First-principles data

Formula & Space group & System & measured & Method & Remark & Result \\
\hline
D022 TaPd₃ & - & +2.4% [100] uniaxial strain & - & r²SCAN & - & DOS within ~0.2 eV of EF 0.351 states/eV per atom; average Fermi velocity 5.449 10⁵ m/s; elastic strain energy 4.188 meV/atom; stress along the uniaxial loading direction (positive for tension) 3.653 GPa \\
Hf₄ZrNi₅ intermetallic & P4/mmm & - & - & PBEsol & doubtful & DOS within ~0.2 eV of EF 0.905 states/eV per atom \\
Cu₃AsS₄ & P-43m & biaxially strained by -1.6% in the (001) plane & - & LDA & - & DOS within ~0.2 eV of EF 0.305 states/eV per atom \\
lead niobium oxide (Pb₂NbO₄) & I4/mmm & - & - & HSE06 & - & DOS within ~0.2 eV of EF 0.317 states/eV per atom \\
Pd4Cu3Sn2 & C2/m & +1% biaxial strain in the (100) plane & - & HSE06 & - & DOS within ~0.2 eV of EF 0.216 states/eV per atom; elastic strain energy 2.268 meV/atom; half-trace of the in-plane stress tensor (compression negative) 2.322 GPa \\
HfZr2NiSi4 & Pm & -2.25% biaxial strain in the (010) plane & - & MS2 & - & DOS within ~0.2 eV of EF 0.466 states/eV per atom \\
SrPd₂In intermetallic & Pmma & biaxially strained by -2% in the (001) plane & - & PBEsol & - & DOS within ~0.2 eV of EF 0.432 states/eV per atom; elastic strain energy 8.329 meV/atom; half-trace of the in-plane stress tensor (compression negative) -3.047 GPa \\
La2CoAg & P2/m & - & - & r²SCAN & - & DOS within ~0.2 eV of EF 0.853 states/eV per atom; average Fermi velocity 3.607 10⁵ m/s; ΔE (vs. P21/m phase) 59.64 meV/atom \\
barium iron tantalum oxide (Ba₂FeTaO₆) & P4/mmm & biaxially strained by -1.6% in the (001) plane & - & PBEsol & not the ground state & DOS within ~0.2 eV of EF 0.221 states/eV per atom; degree of spin polarisation around EF -51.45 %; maximum atom-resolved spin moment 3.196 Bohr magnetons; elastic strain energy 7.562 meV/atom; half-trace of the in-plane stress tensor (compression negative) -5.587 GPa \\
Zr5Bi & Cmmm & - & - & r2SCAN+D3(BJ) & - & DOS within ~0.2 eV of EF 1.042 states/eV per atom \\
CeZnIn & P63/mmc & +2.25% biaxial strain in the (11-20) plane & - & rev-vdW-DF2 & - & DOS within ~0.2 eV of EF 2.310 states/eV per atom; degree of spin polarisation around EF 57.57 %; maximum atom-resolved spin moment 0.749 Bohr magnetons \\
Mg₂Y₃Ga intermetallic & P-3m1 & - & - & PBEsol & - & DOS within ~0.2 eV of EF 0.976 states/eV per atom; isotropic shear modulus μ (Hill approximation) 30.02 GPa; E_VRH 75.57 GPa; elastic stiffness c11 108.3 GPa; elastic stiffness c12 32.62 GPa; elastic stiffness c13 17.95 GPa \\
B2 PdAl & - & - & - & rMS-RPBEl & - & DOS within ~0.2 eV of EF 0.313 states/eV per atom; average Fermi velocity 10.58 10⁵ m/s \\
YZnPTe & R-3m & - & - & LDA & - & DOS within ~0.2 eV of EF 0.061 states/eV per atom \\
Ca2Au2AsSb & P3m1 & +2% biaxial strain in the (0001) plane & - & r²SCAN & - & DOS within ~0.2 eV of EF 0.068 states/eV per atom; half-trace of the in-plane stress tensor (compression negative) 3.730 GPa \\
TiFe₄In intermetallic & F-43m & - & - & LDA & doubtful & DOS within ~0.2 eV of EF 0.783 states/eV per atom; degree of spin polarisation around EF -8.52 %; isotropic shear modulus μ (Hill approximation) 93.14 GPa; E_VRH 242.7 GPa; elastic stiffness c11 313.4 GPa; elastic stiffness c12 150.7 GPa \\
RuCu intermetallic & Pm-3m & - & - & HSE06 & - & DOS within ~0.2 eV of EF 0.785 states/eV per atom; average Fermi velocity 5.675 10⁵ m/s \\
MgPtAu₆ intermetallic & I4/mmm & - & - & MS0 & - & DOS within ~0.2 eV of EF 0.313 states/eV per atom \\
Ru2Si & P63/mmc & - & - & r²SCAN & - & DOS within ~0.2 eV of EF 1.273 states/eV per atom \\
Nb2V2C3N & R-3m & - & - & r2SCAN+SOC & - & DOS within ~0.2 eV of EF 0.383 states/eV per atom \\
CoPd intermetallic & Pmma & biaxially strained by -3% in the (001) plane & unstrained CoPd (phase not stated): ordered moment 2 μB (for Co, neutron diffraction) & rMS-RPBEl & - & DOS within ~0.2 eV of EF 0.631 states/eV per atom; average Fermi velocity 4.060 10⁵ m/s; degree of spin polarisation around EF -58.45 %; maximum atom-resolved spin moment 2.057 Bohr magnetons \\
Co3Ga & Pm-3m & +2% biaxial strain in the (001) plane & - & PBEsol & - & DOS within ~0.2 eV of EF 1.582 states/eV per atom; average Fermi velocity 1.516 10⁵ m/s; degree of spin polarisation around EF -83.45 %; maximum atom-resolved spin moment 1.467 Bohr magnetons; magnetocrystalline anisotropy energy (positive for an easy axis) -0.009 meV/atom; magnetocrystalline anisotropy energy density (positive for an easy axis) -0.130 MJ/m³ \\
Mg6CuGa & Amm2 & +1.5% shear strain between [100] and [010] & - & LDA & doubtful: the k-mesh, or the interpolation on it, may be too coarse & DOS within ~0.2 eV of EF 0.286 states/eV per atom \\
Ge₂Ga₂Te₅ & P-3m1 & (0001)-plane biaxial strain: +1%, cell clamped out of plane & - & rev-vdW-DF2 & - & DOS within ~0.2 eV of EF 0.370 states/eV per atom; half-trace of the in-plane stress tensor (compression negative) 0.999 GPa \\